First-principles data

r²SCAN predicts that an O atom (bonded to 2 Ga and 1 Zn; 3.80 Å from the defect) at an O vacancy with one H 2.4 Å away (charge -1; as H on metal; the missing O was bonded to 2 Ga and 1 Zn; the metals nearest to the vacant site are Ga at 1.5 Å, Zn at 1.7 Å, Ga at 2.1 Å, Ga at 2.6 Å and Ga at 2.9 Å) in amorphous oxide of Ga and Zn in the atomic ratio 5:1 (remark: not checked against measurements; a learned potential made the glass; metals trap two of the electrons; without the cell's charged background, about 0.2 eV higher per unit of positive charge; with the core hole its sign may differ) has an initial-state O 1s binding energy relative to the average for oxygen in the defect-free film of -0.26 eV and an initial-state O 1s core-level binding energy shift relative to the same atom in the defect-free structure of -0.10 eV.
r²SCAN predicts that an O atom (bonded to 2 In and 2 Zn; 3.63 Å from the defect) at an O vacancy holding two H (charge +2; as one H on metal and a hydroxyl; the missing O was bonded to 4 In; nearest metals In at 1.9 Å, In at 2.4 Å, In at 2.5 Å, In at 2.9 Å and Zn at 3.5 Å) in amorphous oxide of In and Zn in the atomic ratio 2:1 (remark: not checked against measurements; a learned potential made the glass; without the cell's charged background, about 0.2 eV higher per unit of positive charge; with the core hole its sign may differ) has an initial-state O 1s binding energy relative to the average for oxygen in the defect-free film of 0.22 eV and an initial-state O 1s core-level binding energy shift relative to the same atom in the defect-free structure of 0.11 eV.
r²SCAN gives an O atom (bonded to 2 In, 1 Ga and 1 Zn; 2.65 Å from the defect) at an O vacancy holding one H (charge +1; as H on metal; the missing O was bonded to 1 In and 2 Ga; nearest metals Ga at 1.9 Å, Ga at 2.2 Å, In at 2.8 Å, In at 3.4 Å and In at 3.5 Å) in amorphous In-Ga-Zn-O (In:Ga:Zn = 3:1:1) (remark: not checked against measurements; a learned potential made the glass; without the cell's charged background, about 0.2 eV higher per unit of positive charge; with the core hole its sign may differ) an initial-state O 1s binding energy relative to the average for oxygen in the defect-free film of -0.56 eV and an initial-state O 1s core-level binding energy shift relative to the same atom in the defect-free structure of -0.18 eV.
r²SCAN predicts that an O atom (bonded to 3 Ga; 2.82 Å from the defect) at interstitial H (charge -1; as a hydroxyl; nearest metals Zn at 2.3 Å, Ga at 2.4 Å, Ga at 2.5 Å, Zn at 2.6 Å and Ga at 3.3 Å) in amorphous oxide of Ga and Zn in the atomic ratio 2:1 (remark: not checked against measurements; a learned potential made the glass; it may ionize in a larger cell; metals trap two of the electrons; without the cell's charged background, about 0.2 eV higher per unit of positive charge; with the core hole its sign may differ) has an initial-state O 1s binding energy relative to the average for oxygen in the defect-free film of 0.34 eV and an initial-state O 1s core-level binding energy shift relative to the same atom in the defect-free structure of -0.22 eV.
r²SCAN predicts that an O atom (bonded to 1 In, 1 Ga and 1 Zn; 3.60 Å from the defect) at an O vacancy with one H 3.2 Å away (charge -1; as H on metal; the missing O was bonded to 1 In, 1 Ga and 2 Zn; the metals nearest to the vacant site are Ga at 1.5 Å, In at 1.9 Å, Zn at 2.2 Å, In at 3.0 Å and In at 3.6 Å) in amorphous In-Ga-Zn-O (In:Ga:Zn = 2:1:2) (remark: not checked against measurements; a learned potential made the glass; metals trap two of the electrons, and in HSE06 such forms are almost never as stable as charge +1; without the cell's charged background, about 0.2 eV higher per unit of positive charge; with the core hole its sign may differ) has an initial-state O 1s binding energy relative to the average for oxygen in the defect-free film of -0.10 eV and an initial-state O 1s core-level binding energy shift relative to the same atom in the defect-free structure of -0.07 eV.
r²SCAN gives an O atom (bonded to 2 Ga and 1 Zn; to 2 Ga and 2 Zn without the defect; 2.29 Å from the defect) at an O vacancy (charge +2; the missing O was bonded to 2 Ga and 2 Zn; nearest metals Ga at 2.2 Å, Zn at 2.4 Å, Zn at 2.5 Å, Ga at 2.6 Å and Ga at 3.2 Å) in amorphous oxide of Ga and Zn in the atomic ratio 1:1 (remark: not checked against measurements; a learned potential made the glass; without the cell's charged background, about 0.2 eV higher per unit of positive charge; with the core hole its sign may differ) an initial-state O 1s binding energy relative to the average for oxygen in the defect-free film of 0.92 eV and an initial-state O 1s core-level binding energy shift relative to the same atom in the defect-free structure of 0.48 eV.
r²SCAN gives an O atom (bonded to 3 In and 1 Ga; 3.20 Å from the defect) at interstitial H (charge +1; as a hydroxyl; nearest metals In at 2.5 Å, In at 2.5 Å, In at 2.7 Å, Ga at 2.7 Å and Ga at 2.7 Å) in amorphous oxide of In and Ga in the atomic ratio 1:2 (remark: not checked against measurements; a learned potential made the glass; without the cell's charged background, about 0.2 eV higher per unit of positive charge; with the core hole its sign may differ) an initial-state O 1s binding energy relative to the average for oxygen in the defect-free film of -0.07 eV and an initial-state O 1s core-level binding energy shift relative to the same atom in the defect-free structure of 0.15 eV.
r²SCAN predicts that an O atom (bonded to 2 Ga and 1 Zn; 3.32 Å from the defect) at an O vacancy (charge 0; the missing O was bonded to 2 Ga and 1 Zn; nearest metals Ga at 1.5 Å, Ga at 1.7 Å, Zn at 2.0 Å, Zn at 3.5 Å and Ga at 3.6 Å) in amorphous In-Ga-Zn oxide (In:Ga:Zn = 1:1:2) (remark: not checked against measurements; a learned potential made the glass; with the core hole its sign may differ) has an initial-state O 1s binding energy relative to the average for oxygen in the defect-free film of 0.33 eV and an initial-state O 1s core-level binding energy shift relative to the same atom in the defect-free structure of 0.00 eV.